1. Ni2Al3 (P-3m1), Mo migration by the vacancy mechanism, on Al's site, paired with a vacancy of Al: r2SCAN Bader charge of Mo (in the lowest state) 0.51 e, magnetic moment of Mo (in the lowest state) 0 μB, relaxation volume (in the lowest state) -2.4 Å³, shortest Mo-Ni distance (in the lowest state) 2.39 Å, shortest Mo-Al distance (in the lowest state) 2.79 Å
2. bare (110)-oriented molybdenum surface, surface Mo atom (bonded to H and 10 Mo, and to C of the adsorbate; 0.1 Å above the adsorbate-free surface's top heavy atom) beside intact adsorbed Ta(NtBu)(NEt2)3, coverage 0.65 × 10¹⁴ cm⁻²: r2SCAN on r2SCAN+rVV10 geometries Bader charge of Mo (ground state) 0.06 e, Bader charge of Mo (with the core hole, counting its charge) -0.37 e
3. one Mo atom on a substrate-free 1H-MoTe2 single layer with an isolated Te vacancy in the upper atomic plane of Te, adsorbed from above: r2SCAN+rVV10 Bader charge of Mo 0.37 e, Hirshfeld moment of Mo 0.00 μB, net spin moment 0.0 μB, shortest Mo-Mo distance 2.42 Å, shortest Mo-Te distance 2.76 Å
4. Ru2Al3 (I4/mmm, tetragonal), molybdenum-for-ruthenium substitution: r2SCAN Bader charge of Mo -1.05 e, magnetic moment of Mo 0 μB, relaxation volume 5.6 Å³, shortest Mo-Ru distance 2.44 Å, shortest Mo-Al distance 2.65 Å
5. NbSi2 (P6222, hexagonal), molybdenum in an interstitial position: r2SCAN Bader charge of Mo -0.14 e, magnetic moment of Mo 0 μB, relaxation volume 20.0 Å³, shortest Mo-Si distance 2.34 Å, shortest Mo-Nb distance 2.56 Å
6. hydroxylated β-Ga2O3(010) surface with 5.8 terminal and 5.8 bridging OH groups per nm², Mo atom (in F6Mo; bonded to 6 F, and to O of the surface) of reacted MoF6 (split into F5MoO (with O from the slab, on Ga) and F (on Ga)), coverage 0.73 × 10¹⁴ cm⁻²: r2SCAN on r2SCAN+rVV10 geometries (remark: other products may be lower; less sure, as electrons probably drifted into a level that the hole pulls down) Bader charge of Mo (with the core hole, counting its charge) 2.76 e, adsorbate's gain of Bader electrons with the core hole (which overstates the charge transfer) 0.55